Computed values

Formula	Symmetry	Method	Result
Li4Dy3BiS8	R-3m	r²SCAN	minimum lithium–sulfur bond distance d_min 2.70 Å; minimum dysprosium–sulfur bond distance d_min 2.74 Å; minimum bismuth–sulfur bond distance d_min 2.79 Å
monoclinic NaSbI₄	C2/m	r2SCAN+SOC	Eg (r2SCAN+SOC) 1.38 eV